1. Ba3Zn2Sn3 (Cmcm): r²SCAN absorptive part ε<sub>2</sub> of the interband dielectric function averaged from 800 to 2500 nm 16
2. Sc<sub>8</sub>C<sub>5</sub> (C2/m, monoclinic): r²SCAN absorptive part ε<sub>2</sub> of the interband dielectric function averaged from 800 to 2500 nm 12
3. Y8P3Te3Se (R-3m): r²SCAN+rVV10 absorptive part ε<sub>2</sub> of the interband dielectric function averaged from 800 to 2500 nm 17
4. Cu3Ag (C2/m): r²SCAN absorptive part ε<sub>2</sub> of the interband dielectric function averaged from 800 to 2500 nm 1.7